DFT results

MgLuZn intermetallic (P$\bar{6}$2m, no. 189)
functional: DFT-PBEsol
K$_0$: 63 GPa

sodium silver thallium chloride (NaAg$_2$TlCl$_6$) (R3, no. 146)
functional: DFT-PBEsol
average electron effective mass: 0.46 m_0

silver cadmium aluminum selenide (AgCd$_2$AlSe$_4$) (I$\bar{4}$2m, no. 121)
functional: DFT-r2SCAN
remark: without LO-TO splitting
top zone-centre optical mode: 347 1/cm

Sr$_2$TeH$_2$ (I4/mmm, no. 139)
functional: RPA@r2SCAN
E$_{form}$: -1.2 eV per atom